First-principles data

GGA-PBEsol gives YAgS2 in P2/m (remark: without LO-TO splitting) a maximum zone-center phonon frequency (no LO-TO splitting) of 316 cm-1.
HSE gives B2 PdAl in Pm-3m (remark: doubtful) an electronic DOS in a window of about ±0.4 eV centered on the Fermi energy of 0.286 states/eV per atom.
HSE gives the (100) surface of Rh3Al in I4/mmm (7.6 Å film) an electronic DOS in a window of about ±0.2 eV centered on the Fermi energy of 0.652 states/eV per atom.
HSE gives a neutral palladium vacancy (VPd) in Pt4Pd4Bi in I4/mmm (27-atom cell) an electronic DOS in a window of about ±0.4 eV centered on the Fermi energy of 0.674 states/eV per atom.
GGA-PBEsol predicts that a neutral phosphorus-on-nitrogen antisite (PN) (site 2 of 2) in Ga4N3P in I-42m (32-atom cell, from the pure elements) has an E_f of 1.80 eV.
HSE gives the (001) face of Co5Ga6 in Immm (18.0 Å film) a vacuum work function of 4.67 eV.
PET-OMAD-S (machine-learned potential) predicts that LaAuAl3Ga3 in P4mm has a compression modulus of 75 GPa.
HSE predicts that the (110) face of Hf3TiPd2 in P4mm (9.1 Å film) (remark: doubtful: it includes the strain energy of another functional's geometry) has a specific surface energy of 1.93 J/m².
GGA-PBEsol gives Co5Ga in C2/m a V/N of 10.8 A^3/atom.
HSE predicts that a boron atom occupying a carbon lattice site (BC) in W2Cr2CN3 in P-6m2 (1 in 4) has an electronic DOS in a window of about ±0.4 eV centered on the Fermi energy of 0.392 states/eV per atom.
PBEsol+DMFT predicts that a cobalt atom occupying an iron lattice site (CoFe) in FePt2Ni in P4/mmm (1 in 8) has a long-time d-shell moment in the paramagnet (maximum over sites) of 2.822 Bohr magnetons and a largest instantaneous d-shell moment m_inst of 2.986 Bohr magnetons.
GGA-PBEsol predicts that NaRhSe2 in R-3m (remark: doubtful) has a static k value of 18.8.
HSE06+D3(BJ) predicts that a sheet of CrI3 in R-3 (1 layer) has a highest spin magnetic moment among all atomic sites of 3.316 Bohr magnetons.
r²SCAN gives Cs2MgSi in Cmcm a V/N of 42.4 A^3/atom.
r²SCAN+SOC gives a neutral palladium vacancy (VPd) (site 4 of 6) in Pd9GaSn2 in I4mm (24-atom cell) an electronic DOS in a window of about ±0.4 eV centered on the Fermi energy of 0.377 states/eV per atom.
AM05 gives a neutral zirconium-on-germanium antisite (ZrGe) in Zr3Ge in P1 (32-atom cell) an electronic DOS in a window of about ±0.4 eV centered on the Fermi energy of 1.005 states/eV per atom.
r²SCAN predicts that a germanium atom occupying an indium lattice site (GeIn) (site 3 of 4) in In4Al4P7As in Pm (1 in 8) has a substitutional energy of 1.44 eV.
r²SCAN gives Au2Cu13 in P-1 an electronic DOS in a window of about ±0.4 eV centered on the Fermi energy of 0.274 states/eV per atom.
HSE predicts that a tellurium atom occupying a calcium lattice site (TeCa) in pyrochlore calcium pyroniobate (1 in 8) (remark: doubtful: two programs disagree under PBEsol) has a highest spin magnetic moment among all atomic sites of 0.566 Bohr magnetons.
r²SCAN+rVV10 gives a copper atom occupying a platinum lattice site (CuPt) in a sheet of PtPdTe3S (1 in 4) an electronic DOS in a window of about ±0.4 eV centered on the Fermi energy of 0.387 states/eV per atom.
MACE-MPA-0 (machine-learned potential) gives FeN4 in P-1 a V/N of 7.3 A^3/atom.
PET-MAD-S 1.6 (machine-learned potential) predicts that the (001) face of scandium monosilicide (ScSi) in Pnma (5.3 Å film) has a specific surface energy of 1.78 J/m².
HSE06+D3(BJ) predicts that a 2D slab of technetium trichloride (TcCl3) in C2/m (3 layers) (remark: doubtful) has a calculated electronic band gap of 0.81 eV.
LDA predicts that the (001) face of Sc6Rh5Ge in Immm (13.7 Å film) has a vacuum work function of 3.46 eV.